Computed values

Cd2SnS3 (space group No. 164) by PBEsol -> shear modulus (Hill average) 30.90 GPa, Young's modulus (Hill average) 81.59 GPa, elastic constant C11 116.3 GPa, elastic constant C12 55.48 GPa, elastic constant C13 57.56 GPa, elastic constant C33 107.0 GPa
LiY3Pd2Cd2 (space group No. 166) by PET-OMat-S (machine-learned potential) -> shear modulus (Hill average) 8.91 GPa, Young's modulus (Hill average) 25.21 GPa, elastic constant C11 65.83 GPa, elastic constant C12 57.30 GPa, elastic constant C13 43.28 GPa, elastic constant C33 48.54 GPa
PbAl2HfO6 (space group P4/mmm) by MACE-MPA-0 (machine-learned potential) -> shear modulus (Hill average) 102.3 GPa, Young's modulus (Hill average) 255.6 GPa, elastic constant C11 286.6 GPa, elastic constant C12 143.2 GPa, elastic constant C13 105.7 GPa, elastic constant C33 254.2 GPa
GaAlNP (space group R3m) by LDA -> shear modulus (Hill average) 57.44 GPa, Young's modulus (Hill average) 147.6 GPa, elastic constant C11 185.7 GPa, elastic constant C12 73.75 GPa, elastic constant C13 62.61 GPa, elastic constant C33 271.3 GPa
Sr2CdReO6 (space group No. 225) by SevenNet-l3i5 (machine-learned potential) -> shear modulus (Hill average) 17.45 GPa, Young's modulus (Hill average) 50.04 GPa, elastic constant C11 206.2 GPa, elastic constant C12 86.34 GPa, elastic constant C44 5.01 GPa, Poisson's ratio (Hill average) 0.434
Cu6ZnBi (space group Pmm2) by PET-OMat-S (machine-learned potential) (remark: doubtful: it relaxed to a cell whose proportions differ from the given one's by over 8%) -> shear modulus (Hill average) 17.76 GPa, Young's modulus (Hill average) 50.06 GPa, Poisson's ratio (Hill average) 0.409, longitudinal speed of sound in a polycrystal 3.495 km/s, transverse speed of sound in a polycrystal 1.369 km/s, elastic Debye temperature 190.1 K
NaPdPSe4 (space group No. 140) by PET-OMAD-S (machine-learned potential) -> shear modulus (Hill average) 10.22 GPa, Young's modulus (Hill average) 26.08 GPa, elastic constant C11 22.03 GPa, elastic constant C12 10.65 GPa, elastic constant C13 8.36 GPa, elastic constant C33 109.1 GPa
Sc4Ga3N7 (space group No. 12) by PET-OMat-S (machine-learned potential) -> shear modulus (Hill average) 113.6 GPa, Young's modulus (Hill average) 283.3 GPa, Poisson's ratio (Hill average) 0.247, longitudinal speed of sound in a polycrystal 7.971 km/s, transverse speed of sound in a polycrystal 4.622 km/s, elastic Debye temperature 689.5 K
ScGaAl2O6 (space group R3) by MACE-MPA-0+D3(BJ) (machine-learned potential) -> shear modulus (Hill average) 103.5 GPa, Young's modulus (Hill average) 266.9 GPa, elastic constant C11 380.5 GPa, elastic constant C12 164.9 GPa, elastic constant C13 122.0 GPa, elastic constant C33 329.7 GPa
Mn2IrPd (space group No. 12) by MACE-MPA-0 (machine-learned potential) -> shear modulus (Hill average) 56.46 GPa, Young's modulus (Hill average) 146.2 GPa, Poisson's ratio (Hill average) 0.295, longitudinal speed of sound in a polycrystal 4.075 km/s, transverse speed of sound in a polycrystal 2.199 km/s, elastic Debye temperature 299.5 K
4H-SiC (space group No. 186) by PBEsol -> shear modulus (Hill average) 185.7 GPa, Young's modulus (Hill average) 435.8 GPa, elastic constant C11 496.7 GPa, elastic constant C12 114.2 GPa, elastic constant C13 58.33 GPa; vs lab value: Young's modulus 480 GPa (4H, single crystal, 298 K, p-type layer, doubly-clamped beams, resonant beam frequency), C11 502 GPa (hexagonal (4H, 6H), single crystal, one value given for both 4H and 6H), C12 95 GPa (hexagonal (4H, 6H), single crystal, one value given for both 4H and 6H), C13 52 GPa (4H, 300 K); SiC (phase not stated): shear modulus 169 GPa (296 K, listed among synthetic fibers)
Hf5Nb3C8 (space group No. 99) by SevenNet-l3i5 (machine-learned potential) -> shear modulus (Hill average) 169.1 GPa, Young's modulus (Hill average) 416.8 GPa, energy relative to the P4/mmm order with 17% unlike pairs -7.570 meV/atom
Mg2HfGeO6 (space group R3) by MACE-MPA-0 (machine-learned potential) -> shear modulus (Hill average) 82.88 GPa, Young's modulus (Hill average) 210.0 GPa, elastic constant C11 276.1 GPa, elastic constant C12 111.9 GPa, elastic constant C13 81.22 GPa, elastic constant C33 255.1 GPa
ordered Cd0.5Hg0.5Se (space group No. 115) by PBEsol -> shear modulus (Hill average) 14.46 GPa, Young's modulus (Hill average) 39.68 GPa, energy relative to the Pmn21 structure 0.75 meV/atom, Poisson's ratio (Hill average) 0.372, longitudinal speed of sound in a polycrystal 3.223 km/s, transverse speed of sound in a polycrystal 1.454 km/s
NaYSi2O6 (space group No. 123) by SevenNet-l3i5 (machine-learned potential) -> shear modulus (Hill average) 121.7 GPa, Young's modulus (Hill average) 307.2 GPa, elastic constant C11 325.2 GPa, elastic constant C12 146.6 GPa, elastic constant C13 172.2 GPa, elastic constant C33 305.1 GPa
Ga3Te4 (space group Fd-3m) by PET-MAD-S 1.6 (machine-learned potential) -> shear modulus (Hill average) 13.24 GPa, Young's modulus (Hill average) 36.22 GPa, elastic constant C11 52.32 GPa, elastic constant C12 42.67 GPa, elastic constant C44 25.27 GPa, Poisson's ratio (Hill average) 0.368
Ge2Si3C3Sn2 (space group No. 160) by MACE-MPA-0 (machine-learned potential) -> shear modulus (Hill average) 19.30 GPa, Young's modulus (Hill average) 53.32 GPa, elastic constant C11 131.1 GPa, elastic constant C12 51.49 GPa, elastic constant C13 52.91 GPa, elastic constant C33 101.5 GPa
Pt3Ga2Sn2 (space group No. 8) by SevenNet-l3i5 (machine-learned potential) -> shear modulus (Hill average) 20.93 GPa, Young's modulus (Hill average) 58.88 GPa, Poisson's ratio (Hill average) 0.406, longitudinal speed of sound in a polycrystal 3.378 km/s, transverse speed of sound in a polycrystal 1.340 km/s, elastic Debye temperature 167.7 K
NiCuAl5 (space group Cm) by SevenNet-l3i5 (machine-learned potential) -> shear modulus (Hill average) 35.19 GPa, Young's modulus (Hill average) 94.83 GPa, Poisson's ratio (Hill average) 0.347, longitudinal speed of sound in a polycrystal 5.981 km/s, transverse speed of sound in a polycrystal 2.892 km/s, elastic Debye temperature 396.9 K
InGaAlP3 (space group No. 156) by GFN1-xTB (tight binding) -> shear modulus (Hill average) 33.18 GPa, Young's modulus (Hill average) 86.07 GPa, elastic constant C11 118.5 GPa, elastic constant C12 47.24 GPa, elastic constant C13 42.54 GPa, elastic constant C33 134.7 GPa
Ge6S5Se (space group P-3m1) by PET-OMAD-S (machine-learned potential) -> shear modulus (Hill average) 36.39 GPa, Young's modulus (Hill average) 92.98 GPa, elastic constant C11 117.0 GPa, elastic constant C12 36.60 GPa, elastic constant C13 56.04 GPa, elastic constant C33 95.45 GPa
CoCdSb2S2 (space group No. 6) by PET-OMat-S (machine-learned potential) -> shear modulus (Hill average) 30.64 GPa, Young's modulus (Hill average) 80.65 GPa, Poisson's ratio (Hill average) 0.316, longitudinal speed of sound in a polycrystal 4.268 km/s, transverse speed of sound in a polycrystal 2.214 km/s, elastic Debye temperature 266.6 K
AuNiCd2Pb2 (space group No. 22) by AM05 -> shear modulus (Hill average) 20.56 GPa, Young's modulus (Hill average) 56.62 GPa
wurtzite InAs by PBE (remark: doubtful) -> shear modulus (Hill average) 24.27 GPa, Young's modulus (Hill average) 62.51 GPa, elastic constant C11 83.69 GPa, elastic constant C12 37.35 GPa, elastic constant C13 25.09 GPa, elastic constant C33 99.14 GPa; vs lab value: InAs (F-43m): shear modulus 28 GPa, Young's modulus 74 GPa